Relaxed structures from a DFT study of perovskite BaTiO3 with 1 Ce for Ti in 8 formula units; stress-free

They can include metastable forms, forms that only their symmetry keeps from distorting, and reference structures, such as a clean host or a free molecule. Many lattices were held, and may come from another functional. Learned potentials proposed many of the starting structures, and made any amorphous part.

A crystal, started in the perovskite structure (8 Ba, 1 Ce, 24 O and 7 Ti atoms), loosely relaxed in PBEsol with the lattice free:
40
Lattice="8.1331 -0.0191 -0.0015 -0.019 8.123 -0.0103 -0.0015 -0.0103 8.0914" pbc="T T T"
O 2.008 6.112 0.014
Ba 4.056 0.045 0.089
Ba 8.02 0.049 0.107
Ba 4.04 4.177 0.068
Ba 8.004 4.157 0.088
O 6.093 6.104 0.119
O 2.08 1.999 0.206
O 6.103 2.064 0.167
Ti 5.969 2.179 2.007
O 2.008 4.065 2.047
Ti 5.98 6.212 2.01
O 2 8.07 2.046
O 0.021 2.08 2.11
O 4.144 2.069 2.109
Ti 1.868 2.217 2.077
O 6.096 4.067 2.107
O 0.001 6.12 2.073
O 4.111 6.11 2.07
O 6.086 8.084 2.101
Ti 1.885 6.244 2.151
O 2.088 2.007 3.949
Ba 4.041 0.033 4.047
Ba 4.022 4.196 4.04
O 2.006 6.111 3.996
Ba 8.04 0.028 4.077
O 6.105 2.058 4.149
Ba 8.041 4.192 4.062
O 6.094 6.103 4.133
Ti 6.073 2.2 6.004
O 2.073 4.244 6.048
Ti 5.961 6.228 6.046
O 2.069 7.999 6.047
Ce 2.009 2.071 6.122
O 6.096 4.048 6.137
O 0.01 6.114 6.139
O 4.137 6.102 6.135
O 6.088 8.056 6.135
O 4.207 1.997 6.199
O 7.968 1.991 6.201
Ti 1.858 6.135 6.247

A crystal, started in the perovskite structure (Ba8CeTi7O24), loosely relaxed in PBEsol with the lattice free:
{"group": "Cm", "cell": {"a": 11.529, "b": 11.474, "c": 8.081, "beta": 90.16}, "sites": [["Ba", "2a", 0.0009, 0.5, 0.4943], ["Ba", "2a", 0.0009, 0.5, 0.0051], ["Ba", "2a", 0.4905, 0.5, 0.0076], ["Ba", "2a", 0.4905, 0.5, 0.4992], ["Ba", "4b", 0.2452, 0.2551, 0.4973], ["Ba", "4b", 0.2455, 0.2546, 0.0065], ["Ce", "2a", 0.2509, 0, 0.7478], ["O", "2a", 0.2539, 0.5, 0.5032], ["O", "2a", 0.2542, 0.5, 0.0069], ["O", "2a", 0.26, 0, 0.4782], ["O", "2a", 0.2603, 0, 0.0159], ["O", "4b", 0.003, 0.2487, 0.9954], ["O", "4b", 0.0032, 0.2488, 0.4887], ["O", "4b", 0.1213, 0.1378, 0.7416], ["O", "4b", 0.1286, 0.1225, 0.2457], ["O", "4b", 0.1321, 0.3783, 0.2491], ["O", "4b", 0.1338, 0.3797, 0.7519], ["O", "4b", 0.3794, 0.3743, 0.2496], ["O", "4b", 0.3801, 0.3738, 0.7521], ["O", "4b", 0.3824, 0.1311, 0.246], ["O", "4b", 0.3903, 0.1307, 0.7414], ["Ti", "2a", 0.2333, 0, 0.2481], ["Ti", "2a", 0.2378, 0.5, 0.7437], ["Ti", "2a", 0.2401, 0.5, 0.2434], ["Ti", "4b", 0.4874, 0.2506, 0.2612], ["Ti", "4b", 0.4921, 0.2585, 0.7652]]}

A crystal, started in the perovskite structure (Ba8CeTi7O24), relaxed in PBEsol with the lattice free:
{"group": "R3m", "cell": {"a": 11.455, "c": 14.119}, "sites": [["Ba", "3a", 0, 0, 0.5015], ["Ba", "3a", 0, 0, 0.9909], ["Ba", "9b", 0.0059, 0.5029, 0.494], ["Ba", "9b", 0.17, 0.34, 0.3306], ["Ce", "3a", 0, 0, 0.2509], ["O", "9b", 0.0813, 0.1627, 0.6723], ["O", "9b", 0.0919, 0.1838, 0.1672], ["O", "9b", 0.1673, 0.0837, 0.8373], ["O", "9b", 0.1744, 0.0872, 0.3466], ["O", "18c", 0.0022, 0.2497, 0.0036], ["O", "18c", 0.0068, 0.2547, 0.5061], ["Ti", "3a", 0, 0, 0.7407], ["Ti", "9b", 0.0111, 0.5056, 0.7395], ["Ti", "9b", 0.1669, 0.3337, 0.5713]]}

A crystal, started in the perovskite structure (Ba8CeTi7O24), relaxed in r2SCAN+rVV10 with the lattice free:
{"group": "R3m", "cell": {"a": 11.497, "c": 14.169}, "sites": [["Ba", "3a", 0, 0, 0.5017], ["Ba", "3a", 0, 0, 0.9918], ["Ba", "9b", 0.0056, 0.5028, 0.4946], ["Ba", "9b", 0.1699, 0.3397, 0.3309], ["Ce", "3a", 0, 0, 0.2509], ["O", "9b", 0.0811, 0.1621, 0.6725], ["O", "9b", 0.0916, 0.1832, 0.1662], ["O", "9b", 0.1679, 0.0839, 0.8374], ["O", "9b", 0.1752, 0.0876, 0.3458], ["O", "18c", 0.0028, 0.2501, 0.0037], ["O", "18c", 0.0073, 0.2548, 0.5062], ["Ti", "3a", 0, 0, 0.7405], ["Ti", "9b", 0.0111, 0.5056, 0.7394], ["Ti", "9b", 0.1669, 0.3338, 0.5712]]}

A crystal, started in the perovskite structure (Ba8CeTi7O24), relaxed in LDA with the lattice free:
{"group": "R3m", "cell": {"a": 11.343, "c": 13.956}, "sites": [["Ba", "3a", 0, 0, 0.5021], ["Ba", "3a", 0, 0, 0.9913], ["Ba", "9b", 0.0059, 0.5029, 0.4946], ["Ba", "9b", 0.1699, 0.3398, 0.3313], ["Ce", "3a", 0, 0, 0.2506], ["O", "9b", 0.0818, 0.1636, 0.6713], ["O", "9b", 0.0923, 0.1845, 0.1673], ["O", "9b", 0.1666, 0.0833, 0.8365], ["O", "9b", 0.1739, 0.0869, 0.3469], ["O", "18c", 0.0016, 0.2495, 0.003], ["O", "18c", 0.006, 0.2544, 0.5052], ["Ti", "3a", 0, 0, 0.7424], ["Ti", "9b", 0.0005, 0.5003, 0.2394], ["Ti", "9b", 0.0101, 0.505, 0.7404]]}
